{"formula": "monoclinic ordered Mg0.5Cd0.5Te0.25Se0.75", "sg": "C2", "xc": "r²SCAN", "electronic permittivity by r2SCAN": 5.41}